| Formula | Symmetry | Functional | Mean distance d_avg of the 7 nearest atoms from the Fe site [Å] |
|---|---|---|---|
| MoFe₃B₄ | Pm | PBEsol | 2.174 |